DFT results

rhombohedral Sr2AgP (space group R-3m) was studied in r2SCAN meta-GGA (remark: doubtful: two programs disagree under PBEsol), where its mh* (harmonic average over directions) equals 0.848 m₀.
Within GGA-PBEsol, orthorhombic CaMgS2 (space group Cmcm) (remark: doubtful) is found to have a mh* (harmonic average over directions) of 0.499 m₀.